Computed values

| Crystal | Space group | Method | Bulk modulus K [GPa] |
|---|---|---|---|
| La4Ir2Cu | C2/m | r²SCAN | 51 |